Computed values

RuCo2 [Immm]
functional: r2SCAN meta-GGA
a: 2.536 Å
lattice constant b: 3.536 Å
c-axis lattice parameter: 7.491 Å
calculated density: 10.82 g/cm^3
avg. NN distance rNN: 2.495 Å
average bond length from Co to its 12 closest atoms: 2.511 Å

ReTe2 [P-1]
functional: HSE06+D3
a: 6.969 Å
lattice constant b: 7.094 Å
c-axis lattice parameter: 7.439 Å
calculated density: 9.654 g/cm^3
avg. NN distance rNN: 2.632 Å
mean interlayer spacing ⟨d⟩: 7.021 Å
experiment: ReTe2 (orthorhombic, Pbca): density = 9.712 g/cm³ (X-ray density)

Ta3Ni2 [I4/mmm]
functional: r2SCAN meta-GGA
a: 3.154 Å
c-axis lattice parameter: 15.13 Å
calculated density: 14.56 g/cm^3
avg. NN distance rNN: 2.641 Å
minimum nearest-neighbour distance: 2.583 Å

CuCoSnS4 [Imma], Sb substituting for Co, on 1 of 4 sublattice sites
functional: r2SCAN meta-GGA
a: 7.160 Å
lattice constant b: 7.258 Å
c-axis lattice parameter: 10.08 Å
average distance from the impurity site to the 6 nearest atoms: 2.629 Å
relative change in mean atomic volume: 4.905 %

AgZnInS3 [P1]
functional: r2SCAN meta-GGA
a: 3.958 Å
lattice constant b: 5.750 Å
c-axis lattice parameter: 6.945 Å
calculated density: 4.670 g/cm^3
avg. NN distance rNN: 2.381 Å
average bond length from In to its 4 closest atoms: 2.479 Å

MnPd14Cu [P4/mmm]
functional: r2SCAN meta-GGA
a: 5.488 Å
c-axis lattice parameter: 7.821 Å

Mo3Ir [Pm-3n], Zn substituting for Mo, 1 in 24
functional: r2SCAN meta-GGA
a: 4.963 Å
average distance from the impurity site to the 14 nearest atoms: 2.861 Å
relative change in mean atomic volume: -0.220 %

AuNiBi [F-43m]
functional: r2SCAN meta-GGA
a: 6.194 Å

Ti3MoCo2Si3 [Amm2]
functional: r2SCAN meta-GGA
a: 3.446 Å
lattice constant b: 10.77 Å
c-axis lattice parameter: 6.540 Å
calculated density: 6.046 g/cm^3
avg. NN distance rNN: 2.410 Å
minimum nearest-neighbour distance: 2.278 Å

Zr5Pt3 [P63/mcm], Mo substituting for Zr (8-fold site), on 1 of 20 sublattice sites
functional: r2SCAN meta-GGA
a: 8.263 Å
c-axis lattice parameter: 5.332 Å
average distance from the impurity site to the 8 nearest atoms: 2.797 Å
relative change in mean atomic volume: -0.976 %

BaSc2O4 [Cmcm], F substituting for O (next to 3 Sc), 1 in 24
functional: r2SCAN meta-GGA
a: 3.263 Å
lattice constant b: 10.64 Å
c-axis lattice parameter: 10.90 Å
average distance from the impurity site to the 3 nearest atoms: 2.281 Å
relative change in mean atomic volume: 0.170 %

Pt2Al3 [P-3m1], W substituting for Pt, on 1 of 18 sublattice sites
functional: r2SCAN meta-GGA
a: 4.214 Å
c-axis lattice parameter: 5.220 Å
average distance from the impurity site to the 11 nearest atoms: 2.694 Å
relative change in mean atomic volume: 0.737 %

InSbSnS [R3m], Hg substituting for In, on 1 of 8 sublattice sites
functional: r2SCAN meta-GGA
a: 4.771 Å
c-axis lattice parameter: 18.87 Å
average distance from the impurity site to the 4 nearest atoms: 2.803 Å
relative change in mean atomic volume: 0.363 %

CdI2-type SiS2, Se substituting for S, x_Se = 5.56%
functional: HSE06+D3
a: 3.268 Å
c-axis lattice parameter: 5.989 Å
average distance from the impurity site to the 3 nearest atoms: 2.407 Å
relative change in mean atomic volume: 1.006 %

alpha-TiCu4
functional: r2SCAN meta-GGA
a: 5.800 Å
c-axis lattice parameter: 3.661 Å
calculated density: 8.145 g/cm^3
avg. NN distance rNN: 2.574 Å
average bond length from Ti to its 12 closest atoms: 2.596 Å
experiment: a = 5.84, c = 3.62 Å (α, D1a, MoNi4 type)

reidite (ZrSiO4) [I41/a], Ti substituting for Zr, on 1 of 4 sublattice sites
functional: r2SCAN meta-GGA
a: 4.695 Å
c-axis lattice parameter: 10.47 Å
average distance from the impurity site to the 8 nearest atoms: 2.138 Å
relative change in mean atomic volume: -2.455 %

Ca3IrO6 [R-3]
functional: r2SCAN meta-GGA
a: 9.404 Å
c-axis lattice parameter: 10.88 Å
calculated density: 4.885 g/cm^3
avg. NN distance rNN: 2.055 Å
average bond length from Ca to its 6 closest atoms: 2.346 Å

Cu2SnTe3 [Cm], Bi substituting for Cu, on 1 of 10 sublattice sites
functional: r2SCAN meta-GGA
a: 7.701 Å
lattice constant b: 13.06 Å
c-axis lattice parameter: 4.423 Å
average distance from the impurity site to the 4 nearest atoms: 3.041 Å
relative change in mean atomic volume: 4.573 %

Cr [Pm-3n], Ta at a substitutional site (14-fold site), on 1 of 32 sublattice sites
functional: r2SCAN meta-GGA
a: 4.538 Å
average distance from the impurity site to the 14 nearest atoms: 2.686 Å
relative change in mean atomic volume: 1.934 %

delafossite LaCuO2 [R-3m], Mo substituting for Cu, 1 in 8
functional: r2SCAN meta-GGA
a: 3.846 Å
c-axis lattice parameter: 17.14 Å
average distance from the impurity site to the 2 nearest atoms: 2.048 Å
relative change in mean atomic volume: 1.149 %

ordered In0.375Ga0.125Al0.5As [Cm], Pb substituting for In (site 3 of 3), on 1 of 6 sublattice sites
functional: r2SCAN meta-GGA
a: 27.15 Å
lattice constant b: 4.127 Å
c-axis lattice parameter: 7.202 Å
average distance from the impurity site to the 4 nearest atoms: 2.758 Å
relative change in mean atomic volume: 1.283 %

Ru2Si [Pnma], Fe substituting for Ru (site 2 of 2), on 1 of 16 sublattice sites
functional: GGA-PBEsol
a: 5.243 Å
lattice constant b: 3.967 Å
c-axis lattice parameter: 7.358 Å
average distance from the impurity site to the 13 nearest atoms: 2.649 Å
relative change in mean atomic volume: -0.824 %

In3Ga2AlSb6 [P-4m2], Cd substituting for Ga, on 1 of 4 sublattice sites
functional: r2SCAN meta-GGA
a: 4.487 Å
c-axis lattice parameter: 19.32 Å
average distance from the impurity site to the 4 nearest atoms: 2.802 Å
relative change in mean atomic volume: 1.223 %

Nb6CN2 [P312], O substituting for N (site 2 of 2), on 1 of 6 sublattice sites
functional: r2SCAN meta-GGA
a: 5.336 Å
c-axis lattice parameter: 4.971 Å
average distance from the impurity site to the 6 nearest atoms: 2.197 Å
relative change in mean atomic volume: 0.043 %